| formula | space group | case | method | remark | result |
|---|---|---|---|---|---|
| Sb2S3 | - | sheet, +1.5% biaxial strain in its plane | PET-OMAD-S (machine-learned potential) | - | strain energy per atom 1.962 meV per atom; avg. in-plane σ_2D (tension > 0) 0.491 N/m |
| Ni2PdPtGe4 | Pm | uniaxial strain ∥ [010]: -3.6%, transverse dimensions constant | DFT (PBEsol) | doubtful | strain energy per atom 12.81 meV per atom |
| Sn2TiZr | Pmn2_1 | (010) in-plane biaxial strain of -2.25%, no out-of-plane cell relaxation | DFT (PBEsol) | - | strain energy per atom 16.63 meV per atom; average in-plane stress (tensile positive) -5.947 GPa |
| VNb2Ti2N5 | I4mm | (100) in-plane biaxial strain of +2%, no out-of-plane cell relaxation | BLYP | doubtful | strain energy per atom 14.24 meV per atom |